{"formula": "Zr3Ir2NiZnAl2", "sg": "Amm2", "xc": "MACE-MPA-0 (machine-learned potential)", "K0 [GPa]": 141}
{"formula": "Li2O4SiSr", "sg": "No. 121", "case": "neutral Si_Li center, 32-atom cell, from the pure elements", "xc": "PBEsol", "ΔEf [eV]": 5.1}
{"formula": "RuTa5W4", "case": "(110)-cut slab, about 9 Å thick, with Ni for the outermost Ru", "xc": "HSE06", "calculated VBM–CBM gap [eV]": 0.0}
{"formula": "D022 TiAl3", "sg": "I4/mmm", "case": "Ta substituting for Ti, 1 in 9", "xc": "optB88-vdW", "density of states N(E) averaged over approximately EF ± 0.4 eV [states/eV per atom]": 0.426}